Relaxed structures from a DFT study of the aqueous cleavage of the Si-C bond of SiF3-C6H5 (a cluster model of a low-k film, as made or after a plasma) by water; 3 further explicit waters

They can include metastable forms and fragments. Learned potentials proposed many of the starting structures.

The reactants' complex (6 C, 3 F, 13 H, 4 O and 1 Si atoms, singlet), relaxed in B3LYP-D4 in a continuum of water:
27
pbc="F F F"
F -2.294 2.673 0.732
Si -2.049 1.255 1.42
F -1.109 1.444 2.692
F -3.48 0.928 2.076
C -1.541 -0.07 0.279
C -1.975 -0.056 -1.061
C -1.601 -1.082 -1.933
C -0.791 -2.128 -1.477
C -0.356 -2.151 -0.147
C -0.728 -1.129 0.728
O 0.618 2.141 0.448
O 2.931 -0.871 -0.237
O 2.15 0.506 2.013
O 1.376 0.772 -1.807
H -2.602 0.759 -1.432
H -1.941 -1.063 -2.971
H -0.497 -2.928 -2.161
H 0.278 -2.967 0.208
H -0.38 -1.159 1.763
H 0.874 3.072 0.375
H 0.848 1.733 -0.424
H 0.613 0.248 -2.097
H 2.712 -0.431 0.622
H 3.882 -0.733 -0.358
H 1.544 -0.034 2.542
H 1.953 0.13 -1.323
H 1.566 1.144 1.53

The products' complex (6 C, 3 F, 13 H, 4 O and 1 Si atoms, singlet), relaxed in B3LYP-D4 in a continuum of water:
27
pbc="F F F"
F 1.155 2.795 0.07
Si -0.128 2.674 1.081
F 0.78 1.631 2.08
F -1.04 3.671 0.039
C 1.325 -0.517 -1.445
C 0.144 0.031 -1.96
C -0.982 -0.779 -2.143
C -0.928 -2.139 -1.81
C 0.256 -2.688 -1.298
C 1.383 -1.876 -1.117
O -1.234 1.42 0.845
O 1.239 -1.021 2.289
O -1.071 -1.052 1.299
O -0.248 3.749 2.342
H 0.101 1.092 -2.216
H -1.905 -0.351 -2.543
H -1.807 -2.773 -1.953
H 0.298 -3.75 -1.04
H 2.305 -2.304 -0.716
H 1.907 -1.36 1.671
H -0.746 4.551 2.127
H 1.303 -0.043 2.235
H 2.202 0.118 -1.299
H -0.108 -1.159 1.697
H -1.084 -1.52 0.438
H -1.956 1.632 0.233
H -1.162 -0.032 1.096

An intermediate (6 C, 3 F, 13 H, 4 O and 1 Si atoms, singlet), relaxed in B3LYP-D4 in a continuum of water:
27
pbc="F F F"
F -2.605 -2.614 -0.041
Si -1.847 -1.28 0.548
F -1.842 -1.988 2.107
F -2.014 -0.593 -1.074
C 0.017 -1.164 0.446
C 0.741 -0.494 1.452
C 2.131 -0.363 1.377
C 2.83 -0.924 0.301
C 2.129 -1.605 -0.702
C 0.735 -1.712 -0.633
O -2.756 0.022 1.106
O -0.912 1.67 -1.597
O 1.647 1.653 -1.574
O -1.814 2.541 0.603
H 0.214 -0.058 2.305
H 2.673 0.173 2.161
H 3.918 -0.831 0.243
H 2.669 -2.047 -1.543
H 0.205 -2.232 -1.435
H -2.236 1.682 0.86
H -2.963 -0.039 2.052
H -2.542 3.176 0.513
H 2.012 1.673 -2.474
H -1.274 0.74 -1.505
H 2.006 0.839 -1.175
H -1.237 2.144 -0.732
H 0.116 1.629 -1.588

An intermediate (6 C, 3 F, 13 H, 4 O and 1 Si atoms, singlet), relaxed in B3LYP-D4 in a continuum of water:
27
pbc="F F F"
F 0.073 0.91 3.329
Si 0.634 -0.303 2.395
F 0.555 -1.873 2.834
F 2.164 -0.16 3.071
C 1.098 0.092 0.644
C 1.01 1.409 0.156
C 1.322 1.7 -1.176
C 1.728 0.678 -2.042
C 1.829 -0.636 -1.567
C 1.516 -0.925 -0.235
O -1.664 -2.236 -0.02
O -1.683 -0.025 -1.699
O -2.376 1.385 0.593
O -1.21 -0.547 1.942
H 0.688 2.219 0.815
H 1.246 2.728 -1.541
H 1.971 0.904 -3.083
H 2.15 -1.437 -2.237
H 1.595 -1.957 0.116
H -1.659 -1.543 -0.722
H -0.891 -2.791 -0.208
H -0.79 0.213 -2.002
H -2.236 -0.005 -2.496
H -1.884 2.22 0.628
H -2.164 1.001 -0.29
H -1.369 -1.281 1.267
H -1.654 0.26 1.529

The products' complex (6 C, 3 F, 13 H, 4 O and 1 Si atoms, singlet), relaxed in B3LYP-D4 in a continuum of water:
27
pbc="F F F"
F -2.458 1.322 1.398
Si -2.358 -0.239 1.127
F -3.609 -0.866 1.89
F -2.643 -0.488 -0.414
C 0.861 0.574 -0.886
C 0.585 -0.105 -2.079
C -0.385 0.389 -2.959
C -1.08 1.563 -2.645
C -0.807 2.24 -1.451
C 0.164 1.746 -0.572
O -0.982 -0.826 1.637
O 0.463 -2.588 0.57
O 2.771 -1.618 1.581
O 1.312 0.426 2.716
H 1.129 -1.022 -2.322
H -0.6 -0.141 -3.89
H -1.838 1.95 -3.331
H -1.353 3.154 -1.203
H 0.377 2.273 0.361
H -0.425 -1.569 1.163
H 2.349 -0.837 2.018
H 0.456 -2.481 -0.394
H 1.369 -2.292 0.861
H 3.363 -1.242 0.912
H 1.617 0.188 -0.201
H 1.286 0.399 3.684
H 0.438 0.091 2.428
